DFT results

[DFT (LDA)] CdAsS2Br (C2/m): lowest ω_opt(Γ) (< 0 if imaginary) = 11.45 cm-1
[PET-MAD-S 1.6 (machine-learned potential)] Cd2HgSTe2 (Imm2): lowest ω_opt(Γ) (< 0 if imaginary) = 11.30 cm-1, orientation-averaged phonon thermal conductivity at 300 K = 1.147 W m-1 K-1, Tr(κL)/3 at 300 K with zero isotopic mass variance = 1.154 W m-1 K-1
[DFT-r2SCAN] TiAl2Si (I4/mmm): lowest ω_opt(Γ) (< 0 if imaginary) = 197.3 cm-1, e-ph resistivity at 300 K (I ∥ ab) = 30.93 μΩ-cm, ρc (phonon-limited, 300 K) = 25.52 μΩ-cm, electron-phonon coupling strength λ = 0.400, mean free path of electrons at 300 K = 5.967 nm
[DFT-r2SCAN] magnesiocoulsonite (MgV2O4), +3% biaxial strain in the (001) plane, other dimensions held (remark: not the ground state; doubtful: the result may have an error that comes from the set-up or the analysis): lowest ω_opt(Γ) (< 0 if imaginary) = -1459 cm-1
[DFT-HSE06] Ga2AlBP4 (P-42m), on the lattice of Ga2AlBAs4: lowest ω_opt(Γ) (< 0 if imaginary) = 118.8 cm-1
[PET-OMat-S+D3(BJ) (machine-learned potential)] Ga2NP (P3m1), on the lattice of Ga2NAs: lowest ω_opt(Γ) (< 0 if imaginary) = 67.96 cm-1
[SevenNet-l3i5 (machine-learned potential)] IrPt (R-3m): lowest ω_opt(Γ) (< 0 if imaginary) = 52.77 cm-1
[DFT-PBEsol] Ti2CuAg3 (P-6m2), +0.75% biaxial strain in the (11-20) plane: lowest ω_opt(Γ) (< 0 if imaginary) = 34.46 cm-1